Computed values

formula & system & functional & transition level above valence band (+1/0) [eV] & transition level below conduction band (+1/0) [eV] & transition level above valence band (0/-1) [eV] & transition level below conduction band (0/-1) [eV] \\
\hline
zinc-blende InP & P-site Sn (SnP) & r2SCAN+rVV10 with HSE06 band edges & 0.27 & 1.14 & 0.68 & 0.73 \\